First-principles data

| Crystal | Symmetry | Case | Theory | Remark | Result |
|---|---|---|---|---|---|
| Te₄Bi₃AsCl₄ | Cm | - | rev-vdW-DF2 | doubtful: it includes the strain energy of another functional's geometry | formation energy from the elements -0.6 eV/atom |
| InPd₃Ba₂ | R-3m | neutral palladium-site vacancy, 24-atom cell, from the pure elements | DFT-PBEsol | - | E_f 1.4 eV |
| Al₅As₃Se₃ | Pm | - | RS-DDH | - | calculated largest gap near EF 2.176 eV; calculated HOMO-LUMO energy gap ΔEHL 2.176 eV |
| Ga₃BNP₃ | Cm | - | DFT-r2SCAN | - | bulk modulus K 121 GPa |
| Ba2SnPbRh2Ge4 | Amm2 | - | DFT-r2SCAN | - | formation energy from the elements -0.6 eV/atom |
| IrNb | P4/mmm | beryllium on the iridium site, 1 in 16 | DFT-PBEsol | - | average DOS within approximately ±0.4 eV of the Fermi level 0.780 states/eV per atom |
| Cu₈Au₃ | C2/m | neutral copper-site vacancy (site 3 of 4), 33-atom cell | DFT-PBEsol | - | average DOS within approximately ±0.4 eV of the Fermi level 0.311 states/eV per atom |
| Cu₄Zr₃Si₄ | C2/m | hafnium on the zirconium site (12-fold site), 1 in 9 | DFT-HSE06 | - | average DOS within approximately ±0.4 eV of the Fermi level 0.326 states/eV per atom |